* MgSn (space group Pmmn): r2SCAN plasma frequency 5.31 eV, rms Fermi velocity 9.16 ×10⁵ m/s, resistivity times mean free path 17.9 ×10⁻¹⁶ Ω m², lowest plasma frequency 2.48 eV, highest plasma frequency 7.21 eV, resistivity times mean free path along best axis 10.5 ×10⁻¹⁶ Ω m²
* Ag₂TaNbO₆ (space group P4/mmm): r²SCAN with spin–orbit coupling valence spin splitting 0.00 meV, valence spin splitting coefficient α 0.00 eV Å, conduction spin splitting 0.00 meV, conduction spin splitting coefficient α 0.00 eV Å
* Hf₄In₅Al₂ (space group P2/m): r2SCAN volume 21 Å³/atom
* Y₈AuAs₃Te₄ (space group R3̄m): r²SCAN+rVV10 magnetic moment 0.1 μB/atom
* Ag8BiTe6 (space group R-3): r²SCAN+rVV10 electrons per atom (filled shells, Ag 4d) 9.9, band centre from the Fermi level (filled shells, Ag 4d) -4.26 eV, electrons per atom (filled shells, Bi 6s) 2.0, band centre from the Fermi level (filled shells, Bi 6s) -10.72 eV, electrons per atom (filled shells, Bi 6p) 2.6, electrons per atom (filled shells, Te 5s) 1.9
* Rh8Zn5B4 (space group Cmmm): r2SCAN mean interband ε2 from 800 to 2500 nm 27
* KCuF₅ (space group Imma): r2SCAN electron mass (along b) 0.32 m_e, electron mass (along a) 31 m_e, electron mass (along c) 32 m_e
* Rb2KSnF6 (space group R-3m): r2SCAN energy above hull 84 meV/atom, cohesive energy 3.90 eV/atom, density 3.49 g/cm³, formation energy with spin-orbit coupling -2.812 eV/atom
* C13H9ClCu2N4 (space group P-1): r²SCAN with spin–orbit coupling valence spin splitting 0.00 meV, valence spin splitting coefficient α 0.00 eV Å, conduction spin splitting 0.00 meV, conduction spin splitting coefficient α 0.00 eV Å
* FeNi4Pt3 (space group Immm): r2SCAN volume 13 Å³/atom
* La₅Re₂O₁₂ (space group C2/m): r2SCAN energy above hull 41 meV/atom, cohesive energy 6.71 eV/atom, density 7.25 g/cm³, formation energy with spin-orbit coupling -3.084 eV/atom
* CuBC4N4 (space group P-43m): r²SCAN shifted to the HSE06 gap refractive index at long wavelengths 1.75, electronic permittivity 3.07, refractive index at 589 nm 1.80, Abbe number 22, onset of direct absorption at 1 per μm 4.99 eV, calculated onset above band gap 0.15 eV
* Lu₂Ta₂O₇Cl₂ (space group C2/m): r2SCAN nearest neighbours (Ta–O) 1.90 Å, nearest neighbours (Lu–O) 2.21 Å, nearest neighbours (Lu–Cl) 2.77 Å
* BaRh₂In₂ (space group Fddd): r2SCAN resistivity times mean free path along worst axis 221 ×10⁻¹⁶ Ω m²
* Nb₃WMo₈ (space group Immm): r2SCAN states at Fermi level with spin-orbit coupling 0.50 per eV per atom
* Mg5Rh2AgBi2 (space group P4/mbm): r2SCAN permittivity at 633 nm (ε1) -11, permittivity at 633 nm (ε2) 19